First-principles data

PBEsol run on Co2Pt2GaGe (P-6m2, hexagonal) finished: magnetization M = 0.38 μB/atom